Simulation summary

When orthorhombic CrFeP (Pnma, No. 62) is calculated with r2SCAN, the K_0 is 183 GPa.